Calculated properties

F⁻/NH4⁺ attack on the Si–O bond of Si(NH2)2(OH)–OSiH3 (SiON cluster model) in water, 3 additional explicit water molecules, 1 M preassociated etchant, associative pathway | ωB97M-V/SMD//B3LYP-D4 (remark: this method missed its lab check) | Gibbs energy of the reactant complex relative to the separated reactants (25 °C) 18.5 kJ/mol | Gibbs energy of the first transition state relative to the separated reactants (Si-O forms and H transfer, 25 °C) 59.6 kJ/mol | Gibbs energy of the first intermediate relative to the separated reactants (adduct, 25 °C) 1.2 kJ/mol | Gibbs energy of the second transition state relative to the separated reactants (H transfer, 25 °C) 31.8 kJ/mol | Gibbs energy of the second intermediate relative to the separated reactants (adduct, 25 °C) -3.7 kJ/mol | Gibbs energy of the third transition state relative to the separated reactants (Si-F forms, 25 °C) 25.5 kJ/mol
aqueous-phase scission of the yttrium–oxygen bond in Y(OH)F(H2O)-OY(OH)2(H2O) (a molecular model for Y2O3) by HCl, 1 M pre-complexed etchant, +3 explicit H2O, new metal-ligand bond forms first | ωB97M-V/C-PCM//B3LYP-D4 (remark: this method missed its lab check; includes the metal's uptake of water; the metal may hold too few waters; forms with a further bridge, which can be much lower, were left out) | Gibbs energy of the reactant complex relative to the separated reactants (25 °C) -194.0 kJ/mol | Gibbs energy of the first transition state relative to the separated reactants (Y-Cl forms, 25 °C) -178.3 kJ/mol | Gibbs energy of the second transition state relative to the separated reactants (Y-O breaks, 25 °C) -148.2 kJ/mol | Gibbs energy of the product complex relative to the separated reactants (25 °C) -171.0 kJ/mol
Si nitride Si-N bond cleavage by OH⁻ (Si(OH)3-NHSiH3 cluster, aqueous phase), microsolvated with 1 extra H2O, 1 mol·L⁻¹ etchant, associative (via adduct) | ωB97M-V/SMD//B3LYP-D4 (remark: this method missed its lab check; with so few waters the separated reactants lie too high, so the etchant seems too reactive) | Gibbs energy of the reactant complex relative to the separated reactants (25 °C) -24.7 kJ/mol | Gibbs energy of the first transition state relative to the separated reactants (Si-O forms and H transfer, 25 °C) 25.6 kJ/mol | Gibbs energy of the first intermediate relative to the separated reactants (adduct, 25 °C) -14.5 kJ/mol | Gibbs energy of the second transition state relative to the separated reactants (H transfer, 25 °C) 26.8 kJ/mol | Gibbs energy of the second intermediate relative to the separated reactants (adduct, 25 °C) 22.5 kJ/mol | Gibbs energy of the product complex relative to the separated reactants (25 °C) -50.4 kJ/mol
aqueous-phase rupture of the Ge–O linkage in Ge(OH)3-OSiH3, a cluster mimicking the oxide on SiGe, by the HF2⁻ anion, associative attack at 1 molar etchant, with 4 more water molecules included explicitly | r2SCAN-D4/SMD//B3LYP-D4 (remark: this method missed its lab check) | Gibbs energy of the reactant complex relative to the separated reactants (25 °C) -2.7 kJ/mol | Gibbs energy of the first transition state relative to the separated reactants (Ge-F forms, 25 °C) 22.8 kJ/mol | Gibbs energy of the intermediate relative to the separated reactants (adduct, 25 °C) -3.5 kJ/mol | Gibbs energy of the second transition state relative to the separated reactants (Ge-O breaks and H transfer, 25 °C) 30.4 kJ/mol | Gibbs energy of the product complex relative to the separated reactants (25 °C) -15.0 kJ/mol
Si–O bond cleavage in Si(OSiH3)F2-OSiH3 (a cluster model of SiO2) by OH⁻ in aqueous solution, no further explicit waters, etchant at 1 mol/L, associative path | r2SCAN-D4/SMD//B3LYP-D4 (remark: this method missed its lab check; with so few waters the separated reactants lie too high, so the etchant seems too reactive) | Gibbs energy of the reactant complex relative to the separated reactants (25 °C) 14.8 kJ/mol | Gibbs energy of the first transition state relative to the separated reactants (Si-O forms, 25 °C) 34.0 kJ/mol | Gibbs energy of the intermediate relative to the separated reactants (adduct, 25 °C) -113.5 kJ/mol | Gibbs energy of the second transition state relative to the separated reactants (Si-O breaks and H transfer, 25 °C) -46.5 kJ/mol | Gibbs energy of the product complex relative to the separated reactants (25 °C) -82.0 kJ/mol
Si–Si bond breaking by F⁻ attack on Si(SiH3)(OH)2-SiH3 in water (cluster model for Si), associative attack at 1 molar etchant, with 6 more water molecules included explicitly | ωB97M-V/SMD//B3LYP-D4 (remark: this method missed its lab check) | Gibbs energy of the reactant complex relative to the separated reactants (25 °C) 1.8 kJ/mol | Gibbs energy of the first transition state relative to the separated reactants (Si-F forms, 25 °C) 30.2 kJ/mol | Gibbs energy of the first intermediate relative to the separated reactants (adduct, 25 °C) 15.3 kJ/mol | Gibbs energy of the second transition state relative to the separated reactants (Si-Si breaks, 25 °C) 34.4 kJ/mol | Gibbs energy of the second intermediate relative to the separated reactants (with the bond broken and a new group on the center, 25 °C) 16.7 kJ/mol | Gibbs energy of the third transition state relative to the separated reactants (H transfer, 25 °C) 17.6 kJ/mol
the aqueous cleavage of the Si-H bond of SiH(OH)2-H by F⁻, 3 further explicit waters, etchant at 1 mol/L, associative path | LC-ωPBE-D3(BJ)/SMD//B3LYP-D4 (remark: this method missed its lab check) | Gibbs energy of the reactant complex relative to the separated reactants (25 °C) 21.6 kJ/mol | Gibbs energy of the first transition state relative to the separated reactants (Si-F forms, 25 °C) 51.9 kJ/mol | Gibbs energy of the first intermediate relative to the separated reactants (adduct, 25 °C) 36.0 kJ/mol | Gibbs energy of the second transition state relative to the separated reactants (Si-H breaks, 25 °C) 85.4 kJ/mol | Gibbs energy of the second intermediate relative to the separated reactants (with the bond broken and a new group on the center, 25 °C) 60.9 kJ/mol | Gibbs energy of the product complex relative to the separated reactants (25 °C) -52.3 kJ/mol
HO2⁻-mediated Ge–Ge bond oxidation of the Ge model cluster GeH2(GeH3)–GeH3 in water, 4 additional explicit water molecules, 1 M etchant, single-step oxidation | PBE0-D3(BJ)/SMD//B3LYP-D4 (remark: this method missed its lab check) | Gibbs energy of the reactant complex relative to the separated reactants (25 °C) 18.2 kJ/mol | Gibbs energy of the transition state relative to the separated reactants (2 Ge-O bonds form, Ge-Ge breaks, O-O breaks and H transfer, 25 °C) 111.9 kJ/mol | Gibbs energy of the product complex relative to the separated reactants (25 °C) -310.4 kJ/mol
the aqueous oxidation of the Si-H bond of SiH2(NH2)-H (a cluster model of hydrogen-rich nitride or polysilazane) by peracetic acid, 3 further explicit waters, etchant at 1 mol/L, multistep oxidation | DLPNO-CCSD(T)/CBS//B3LYP-D4 plus ωB97M-V/SMD solvation (remark: this method missed its lab check) | Gibbs energy of the reactant complex relative to the separated reactants (25 °C) 21.7 kJ/mol | Gibbs energy of the intermediate relative to the separated reactants (adduct, 25 °C) -24.0 kJ/mol | Gibbs energy of the second transition state relative to the separated reactants (H-O forms, Si-H breaks and O-O breaks, 25 °C) 33.8 kJ/mol | Gibbs energy of the product complex relative to the separated reactants (25 °C) -469.3 kJ/mol
oxidation by aqueous ClO⁻ of the Si–H bond in silicon modeled as a Si(SiH3)2(OH)–H cluster, 1 M etchant, +3 explicit H2O, multi-step oxidation | LC-ωPBE-D3(BJ)/SMD//B3LYP-D4 (remark: this method missed its lab check) | Gibbs energy of the reactant complex relative to the separated reactants (25 °C) 18.3 kJ/mol | Gibbs energy of the first transition state relative to the separated reactants (Si-O forms, 25 °C) 35.0 kJ/mol | Gibbs energy of the intermediate relative to the separated reactants (adduct, 25 °C) 32.3 kJ/mol | Gibbs energy of the second transition state relative to the separated reactants (H-O forms, Si-H breaks and O-Cl breaks, 25 °C) 95.5 kJ/mol | Gibbs energy of the product complex relative to the separated reactants (25 °C) -402.2 kJ/mol
aqueous cleavage of the Si-O bond of SiH2(SiH3)-OH (a cluster model of silicon) by acid hydrolysis with H3O⁺, associative attack at 1 molar etchant, with 3 more water molecules included explicitly | LC-ωPBE-D3(BJ)/SMD//B3LYP-D4 (remark: this method missed its lab check; probably too high, as the hydronium must stay beside the bond) | Gibbs energy of the reactant complex relative to the separated reactants (25 °C) 29.6 kJ/mol | Gibbs energy of the intermediate relative to the separated reactants (adduct, 25 °C) 50.6 kJ/mol | Gibbs energy of the product complex relative to the separated reactants (25 °C) 32.6 kJ/mol
aqueous-phase hydrolysis of the In-P linkage by H3O⁺ in the In(OH)2(H2O)-PH2 cluster representing InP, 4 additional explicit water molecules, 1 M etchant, hydrolysis | r2SCAN-D4/SMD//B3LYP-D4 (remark: this method missed its lab check; includes the metal's uptake of water; the metal may hold too few waters) | Gibbs energy of the reactant complex relative to the separated reactants (25 °C) -51.1 kJ/mol | Gibbs energy of the first transition state relative to the separated reactants (H transfer, 25 °C) 28.2 kJ/mol | Gibbs energy of the intermediate relative to the separated reactants (with the bond whole and no new group other than water on the metal, 25 °C) -27.5 kJ/mol | Gibbs energy of the second transition state relative to the separated reactants (In-P breaks, 25 °C) -8.2 kJ/mol | Gibbs energy of the product complex relative to the separated reactants (25 °C) -25.8 kJ/mol
H2O2-induced Si–C bond oxidation in aqueous medium for a cluster mimicking low-k SiOC:H (Si(OSiH3)(OH)2-CH3), 1 M etchant, +3 explicit H2O, multi-step oxidation | ωB97M-V/C-PCM//B3LYP-D4 (remark: this method missed its lab check) | Gibbs energy of the reactant complex relative to the separated reactants (25 °C) 20.3 kJ/mol | Gibbs energy of the intermediate relative to the separated reactants (adduct, 25 °C) 101.0 kJ/mol | Gibbs energy of the product complex relative to the separated reactants (25 °C) -324.5 kJ/mol
Si-Si bond oxidation by H2SO5 in water (silicon cluster model SiF3-SiH3), stepwise oxidation mechanism, with 3 additional explicit waters, etchant as a preformed complex at 1 M | ωB97M-V/C-PCM//B3LYP-D4 (remark: this method missed its lab check) | Gibbs energy of the reactant complex relative to the separated reactants (25 °C) 27.6 kJ/mol | Gibbs energy of the intermediate relative to the separated reactants (adduct, 25 °C) 82.5 kJ/mol | Gibbs energy of the second transition state relative to the separated reactants (Si-O forms, Si-Si breaks, O-O breaks and H transfer, 25 °C) 88.7 kJ/mol | Gibbs energy of the product complex relative to the separated reactants (25 °C) -512.6 kJ/mol
the aqueous cleavage of the Si-N bond of Si(NH2)2(OH)-NHSiH3 (a cluster model of silicon nitride) by F⁻, no further explicit waters, etchant at 1 mol/L, associative path | DLPNO-CCSD(T)/CBS//B3LYP-D4 plus ωB97M-V/SMD solvation (remark: this method missed its lab check; with so few waters the separated reactants lie too high, so the etchant seems too reactive) | Gibbs energy of the reactant complex relative to the separated reactants (25 °C) -27.3 kJ/mol | Gibbs energy of the first transition state relative to the separated reactants (Si-F forms, 25 °C) 8.3 kJ/mol | Gibbs energy of the intermediate relative to the separated reactants (adduct, 25 °C) -33.2 kJ/mol | Gibbs energy of the second transition state relative to the separated reactants (Si-N breaks and H transfer, 25 °C) 38.5 kJ/mol | Gibbs energy of the product complex relative to the separated reactants (25 °C) -42.7 kJ/mol
the aqueous oxidation of the Si-Ge bond of SiH3-GeH3 (a cluster model of SiGe) by H2O2 with F⁻, 3 further explicit waters, etchant at 1 mol/L, its parts already together, multistep oxidation | ωB97M-V/C-PCM//B3LYP-D4 (remark: this method missed its lab check) | Gibbs energy of the reactant complex relative to the separated reactants (25 °C) 32.7 kJ/mol | Gibbs energy of the first transition state relative to the separated reactants (Si-O forms and 2 H transfers, 25 °C) 72.8 kJ/mol | Gibbs energy of the intermediate relative to the separated reactants (adduct, 25 °C) 62.2 kJ/mol | Gibbs energy of the second transition state relative to the separated reactants (Ge-O forms, Si-Ge breaks, O-O breaks and H transfer, 25 °C) 95.1 kJ/mol | Gibbs energy of the product complex relative to the separated reactants (25 °C) -389.9 kJ/mol